According to r²SCAN, Ni on Co's site in CoSi2 (Fm-3m) (remark: not checked against measurements) has a solution energy of Ni relative to bulk Ni and bulk Co of -0.25 eV.
At the ωB97M-V without VV10//ωB97X-D3(BJ) level, gaseous Si(CF3)F (name: fluoro(trifluoromethyl)silicon) (remark: not checked against measurements) shows a rotationally averaged electronic polarisability in the static limit of 6.65 Å³.
According to r²SCAN, the intrinsic (111) stacking fault in a random A1-type Al0.917Ag0.083 solid solution (without solute segregation) (remark: this method missed its lab check) has a fault energy γ of 182 mJ/m².
According to scalar-relativistic r²SCAN, a free pair of neutral indium and thallium atoms (lowest electronic state located, positive if the negative end points away from Tl) has an electric dipole moment at an internuclear distance of 2.6 Å of 0.20 D.
According to PBE0-D3(BJ), gaseous Sn(guan)2 (guan: N,N'-diisopropyl-2-dimethylamidoguanidinato) has a closest Sn-N separation between the central atom and its ligands of 2.207 angstrom, a d_max(Sn-N), center to ligand of 2.383 angstrom, a q(Sn) of the central atom, IAO of 0.66 e and an atoms-in-molecules (AIM) charge of the central Sn atom of 1.21 e.
At the RPBE on rescaled r²SCAN geometries level, a freestanding 0.7 nm thick membrane with (10-10) surface orientation, made of hexagonal Ru (P63/mmc) (6-layer slab, Ru-terminated on both sides with an as-cut outer interlayer spacing of 0.78 Å, ordered F adlayer on the top surface at 8.7 atoms/nm², transport along [1-210] at 300 K) (remark: not checked against measurements; functionals differ widely on its moments) shows a ballistic Landauer conductance per unit width at μ − E_F = -0.2 eV of 12.1 G₀/nm, a ballistic Landauer conductance per unit width at μ − E_F = -0.1 eV of 12.3 G₀/nm, a ballistic Landauer conductance per unit width at μ − E_F = +0.1 eV of 12.5 G₀/nm and a ballistic Landauer conductance per unit width at μ − E_F = +0.2 eV of 11.3 G₀/nm.
According to r²SCAN, Lu_ad on Al-terminated C15-Al2Lu(111) (bulk-truncated surface, most stable termination) (remark: this method missed its lab check on pure metals' adatoms; uses lower magnetic states in which it wasn't relaxed) has a diffusion barrier E_m of 1.81 eV and an E_f + E_m, stoichiometric, 300 °C of 2.32 eV.
According to CCSD(T)//ωB97X-D3(BJ), the PF2 + Br⁻ channel of DEA to gaseous PF2Br (remark: not checked against measurements) has a thermochemical threshold at 0 K of -0.33 eV.
According to ωB97M-V/SMD//B3LYP-D4, the aqueous cleavage of the Si-N bond of Si(NH2)2-NH in the ring Si(NH2)2NH(SiH2NH)2 (a cluster model of silicon nitride) by OH⁻ (3 further explicit waters, etchant at 1 mol/L, an alternative to the lowest path found, associative path) (remark: this method missed its lab check; ωB97M-V's Si-N barriers are far below those from measured etch rates) has a Gibbs free energy of activation ΔG‡ at 25 °C for the greatest climb from the reactants or any previously reached minimum of 71.4 kJ mol⁻¹.
According to r²SCAN, an O atom (bonded to 2 In, 1 Ga and 1 Zn; 3.14 Å from the defect) at an O vacancy (charge 0; the missing O was bonded to 2 In, 1 Ga and 1 Zn; nearest metals In at 2.0 Å, In at 2.1 Å, Ga at 2.4 Å, Zn at 2.4 Å and In at 3.2 Å) in InGaZnO4 (amorphous) (remark: not checked against measurements; a learned potential made the glass; with the core hole its sign may differ) has an initial-state contribution to the O 1s binding energy shift from the average over O atoms in the defect-free film of -0.10 eV and an initial-state O 1s core-level binding energy shift relative to the same atom in the defect-free structure of -0.13 eV.
At the GGA-PBEsol level, wz-GaN with a cation-site In concentration of 33.3% ((0001) growth plane, -3% biaxial strain, disorder represented by a single quasi-random Ga32In16N48 supercell) (remark: the same calculation in HSE06 missed its lab check) shows a calculated energy gap (counting any defect levels) of 0.90 eV.
At the r²SCAN+rVV10 level, the reaction Si-O + H2O → Si-OH + H-O of one molecule with one Si-O bond in amorphous ZrSiO4 (at one 1.58 Å bond picked as typical, with the attacked Si bonded to 4 O, and the leaving O to 1 Si and 1 Zr at an angle of 140° to the bond) (remark: this method missed its lab check on reaction energies; a learned potential made the glass; other bonds change too; the search is unsure in glasses with a metal; the attacked bond doesn't fully break) shows a ΔE_rxn (vs. free molecule + empty glass, negative = favourable) of 0.33 eV.